formula & space group & functional & result \\
\hline
AlB2-type vanadium diboride & - & DFT-r2SCAN & average Bader volume per V atom 8.0 Å3; average Bader volume per B atom 7.7 Å3 \\
B2 Er1 Ir3 & P6/mmm, hexagonal & DFT-r2SCAN & formation energy -0.77 eV per atom \\